DFT (r2SCAN) predicts that D03 Fe3Co has an elastic shear modulus of 100 GPa and a Young modulus of 258 GPa.
DFT (r2SCAN) gives TcNi2B2 [Pmmm] an elastic shear modulus of 111.9 GPa and a Young modulus of 298 GPa.
DFT (r2SCAN) gives Ti2TcO6 [Imm2] an elastic shear modulus of 61 GPa and a Young modulus of 166 GPa.
DFT (r2SCAN) gives NbVAs2 [P21/m] an elastic shear modulus of 82 GPa and a Young modulus of 201 GPa.
DFT (r2SCAN) predicts that ZrMo3N [P4/mmm] has an elastic shear modulus of 112 GPa and a Young modulus of 292 GPa.
DFT (r2SCAN) gives Tm2S3 [Pnma] an elastic shear modulus of 48 GPa and a Young modulus of 123 GPa.
r2SCAN+rVV10 gives Sr8ON4 [F-43m] an elastic shear modulus of 18 GPa and a Young modulus of 49 GPa.
DFT (r2SCAN) predicts that NaBa2B17C [Cm] has an elastic shear modulus of 129 GPa and a Young modulus of 301 GPa.
r2SCAN+U predicts that Cu5FeSc2Ga3AlO13 [P3m1] has an elastic shear modulus of 54 GPa and a Young modulus of 147 GPa.
DFT (r2SCAN) predicts that Hf5ZrNb2Mn11 [Pm] has an elastic shear modulus of 81 GPa and a Young modulus of 191 GPa.
As measured, As2Se3 (amorphous) has a shear modulus of 7 GPa (solid-like (unrelaxed) modulus of the glass). As measured, As2Se3 (amorphous, glass) has a Young's modulus of 18.3 GPa. r2SCAN+rVV10 predicts that As2Se3 [C2/m] has an elastic shear modulus of 20 GPa and a Young modulus of 49 GPa.
r2SCAN+U gives CuFeTeO5F [Pna2_1] an elastic shear modulus of 60 GPa and a Young modulus of 162 GPa.
DFT (r2SCAN) gives TcRu3 [P6_3/mmc] an elastic shear modulus of 206 GPa and a Young modulus of 514 GPa.
DFT (r2SCAN) predicts that Mn3PdGa8 [P4/mmm] has an elastic shear modulus of 49 GPa and a Young modulus of 124 GPa.
DFT (r2SCAN) predicts that Zr4Sb3 [I-43d] has an elastic shear modulus of 60 GPa and a Young modulus of 152 GPa.
DFT (r2SCAN) gives SrCdHf2O6 [Cmcm] an elastic shear modulus of 98 GPa and a Young modulus of 249 GPa.
r2SCAN+rVV10 predicts that BaSi(PO4)2 [C2/m] has an elastic shear modulus of 64 GPa and a Young modulus of 156 GPa.
r2SCAN+U predicts that Mg2Pd3Ti2O12 [P2/m] has an elastic shear modulus of 39 GPa and a Young modulus of 99 GPa.
r2SCAN+rVV10 predicts that BrF [Cmc2_1] has an elastic shear modulus of 5 GPa and a Young modulus of 12 GPa.
DFT (r2SCAN) predicts that TbCrMo5S8 [P1] has an elastic shear modulus of 35 GPa and a Young modulus of 89 GPa.
DFT (r2SCAN) gives TlBiSnO6 [P312] an elastic shear modulus of 49 GPa and a Young modulus of 131 GPa.
DFT (r2SCAN) predicts that CuTiMoS4 [Imma] has an elastic shear modulus of 37 GPa and a Young modulus of 99 GPa.
DFT (r2SCAN) predicts that BaNiFe10TcO19 [P6_3mc] has an elastic shear modulus of 77 GPa and a Young modulus of 201 GPa.
r2SCAN+U gives Ca2W2O7 [I41/a] an elastic shear modulus of 93 GPa and a Young modulus of 232 GPa.